Task: estimate the PBEsol result for AuNiSn$_{2}$ [P$\bar{3}$1m].
Answer: crystal density 10.51 g/cm³, nearest-neighbor distance averaged over all atoms 2.647 Å, lattice parameter a 7.179 Å, lattice constant c 5.239 Å and mean distance between the nickel site and the 8 closest atoms 2.691 Å

Q: What does r2SCAN give for Hf$_{2}$HF [P$\bar{4}$m2] (under 6 GPa pressure)?
A: The density of states within about 0.2 eV of the Fermi energy is 0.459 states/eV per atom and the average band velocity magnitude at E$_{F}$ is 3.501 10⁵ m/s.